First-principles data

Calculations on substitutional Re on the Ti site (ReTi) in 1T-TiS2 (1 out of 9) with rVV10 yield an average DOS within approximately ±0.4 eV of the Fermi level of 0.389 states/eV per atom. Calculations on Au substituting for Ti in MoSi2-type Ti2Pd in I4/mmm (1 in 18) with r²SCAN yield an average DOS within approximately ±0.4 eV of the Fermi level of 0.842 states/eV per atom. Calculations on NiPtFe in P4mm with PBEsol yield an average DOS within approximately ±0.4 eV of the Fermi level of 1.300 states/eV per atom, a spin polarisation in the vicinity of the Fermi level of -29.79 % and a maximum local spin moment of 2.774 Bohr magnetons. Calculations on Hf substituting for Nb (site 1 of 3) in Ta5Nb3C2N2 in P3m1 (1 in 12) with HSE06 yield an average DOS within approximately ±0.4 eV of the Fermi level of 0.311 states/eV per atom. With LDA, we obtain for substitutional Al on the Sn site (AlSn) in SnAu2U in R-3m (1 out of 8) an average DOS within approximately ±0.4 eV of the Fermi level of 1.879 states/eV per atom, a net spin magnetic moment per cell of 0.000 Bohr magnetons and a maximum local spin moment of 2.003 Bohr magnetons. With r²SCAN, we obtain for a neutral Ti-on-Hf antisite (site 1 of 3) in Hf3Ti5Si8 in Pm (32-atom cell) an average DOS within approximately ±0.4 eV of the Fermi level of 0.352 states/eV per atom. With MVS, we obtain for substitutional In on the Sn site (InSn) in Sn2IrZr6 in P-62m (1 out of 6) an average DOS within approximately ±0.4 eV of the Fermi level of 0.843 states/eV per atom. With MS-B86bl, we obtain for Ir3Rh2Cu2 in Imm2 an average DOS within approximately ±0.4 eV of the Fermi level of 1.051 states/eV per atom. With LDA, we obtain for NiAg2Ba2O2Se2 in I4/mmm an average DOS within approximately ±0.4 eV of the Fermi level of 0.652 states/eV per atom, a spin polarisation in the vicinity of the Fermi level of -53.06 % and a maximum local spin moment of 0.917 Bohr magnetons. Calculations on Hf substituting for Ti (14-fold site) in Ti2Pt2Cu2InAl in P-4m2 (1 in 8) with r2SCAN+SOC yield an average DOS within approximately ±0.4 eV of the Fermi level of 0.394 states/eV per atom. With r2SCAN+D3(BJ)-ATM, we obtain for GaZnTi2 in P4/mmm an average DOS within approximately ±0.4 eV of the Fermi level of 0.781 states/eV per atom. Calculations on substitutional As on the Se site (AsSe) (site 4 of 4) in PdPt5Se12 in C2/m (1 out of 24) with LDA yield an average DOS within approximately ±0.4 eV of the Fermi level of 0.245 states/eV per atom. With PBEsol, we obtain for P substituting for As (8-fold site) in Sr2Ag4SbAs3 in C222 (1 in 9) an average DOS within approximately ±0.4 eV of the Fermi level of 0.247 states/eV per atom. With PBEsol, we obtain for substitutional Co on the Fe site (CoFe) in FeMnGe in Pmmn (1 out of 8) an average DOS within approximately ±0.4 eV of the Fermi level of 0.665 states/eV per atom, a spin polarisation in the vicinity of the Fermi level of -36.93 %, a net spin magnetic moment per cell of 37.05 Bohr magnetons and a maximum local spin moment of 2.704 Bohr magnetons. With PBEsol, we obtain for the neutral Sc vacancy (VSc) in Mn4TiSc in F-43m (24 atoms per supercell) an average DOS within approximately ±0.4 eV of the Fermi level of 1.306 states/eV per atom, a net spin magnetic moment per cell of 0.000 Bohr magnetons and a maximum local spin moment of 0.000 Bohr magnetons. Calculations on P substituting for C in Ge3SiC in C2/m (1 in 6) with GFN1-xTB (tight binding) yield an average DOS within approximately ±0.4 eV of the Fermi level of 0.148 states/eV per atom. With HSE06, we obtain for Nb3In in P4/mmm an average DOS within approximately ±0.4 eV of the Fermi level of 0.473 states/eV per atom. Calculations on a neutral Zr antisite on the Ta site (ZrTa) in TaZr3N4 in R-3m (32 atoms per supercell) with r2SCAN+SOC yield an average DOS within approximately ±0.4 eV of the Fermi level of 0.330 states/eV per atom. With HSE06, we obtain for ordered In0.5Ga1.5NSb in R3m an average DOS within approximately ±0.4 eV of the Fermi level of 0.143 states/eV per atom. With LDA, we obtain for Bi2AgIrO8 in P2/m an average DOS within approximately ±0.4 eV of the Fermi level of 0.457 states/eV per atom. Calculations on FeMn3Y2Si4 in P-4m2 with r²SCAN yield an average DOS within approximately ±0.4 eV of the Fermi level of 0.544 states/eV per atom, a spin polarisation in the vicinity of the Fermi level of -4.88 % and a maximum local spin moment of 2.720 Bohr magnetons. Calculations on ordered Hf0.5Zr0.5IrNi in Pm with HSE06 yield an average DOS within approximately ±0.4 eV of the Fermi level of 0.532 states/eV per atom and a ΔE_mix vs. Cmcm HfIrNi and Cmcm ZrIrNi of 0.173 meV per atom. Calculations on the neutral Ni vacancy (VNi) in NiPt3 in P-6m2 (36 atoms per supercell) with HSE06 yield an average DOS within approximately ±0.4 eV of the Fermi level of 0.575 states/eV per atom, a spin polarisation in the vicinity of the Fermi level of -5.20 %, a net spin magnetic moment per cell of 15.56 Bohr magnetons and a maximum local spin moment of 1.378 Bohr magnetons. Calculations on substitutional Au on the Rh site (AuRh) in Ga2RhRu in P4/mmm (1 out of 8) with PBEsol yield an average DOS within approximately ±0.4 eV of the Fermi level of 0.347 states/eV per atom. With PBEsol, we obtain for Nb3CaBa4O12 in Im-3m an average DOS within approximately ±0.4 eV of the Fermi level of 0.254 states/eV per atom. Calculations on a neutral Zr-on-W antisite (site 2 of 2) in Zr3W3N4 in C2 (30-atom cell) with v2-sregTM yield an average DOS within approximately ±0.4 eV of the Fermi level of 0.396 states/eV per atom. With PBEsol, we obtain for the neutral Rh vacancy (VRh) (site 1 of 3) in SnRh5 in Cmmm (36 atoms per supercell) an average DOS within approximately ±0.4 eV of the Fermi level of 1.234 states/eV per atom. Calculations on substitutional Sb on the Pt site (SbPt) in tetragonal Pt2Si (with 12.5% antimony) with r2SCAN+SOC yield an average DOS within approximately ±0.4 eV of the Fermi level of 0.384 states/eV per atom. Calculations on In5Rh in Pmma with r2SCAN+SOC yield an average DOS within approximately ±0.4 eV of the Fermi level of 0.340 states/eV per atom. With HSE06, we obtain for substitutional Cu on the Pd site (CuPd) in CuPt-type AgPd (1 out of 16) an average DOS within approximately ±0.4 eV of the Fermi level of 0.282 states/eV per atom. With HSE12s, we obtain for Nb3Au2 in I4/mmm an average DOS within approximately ±0.4 eV of the Fermi level of 0.516 states/eV per atom. Calculations on MoTi5C4Si2 in P3m1 with HISS yield an average DOS within approximately ±0.4 eV of the Fermi level of 0.220 states/eV per atom.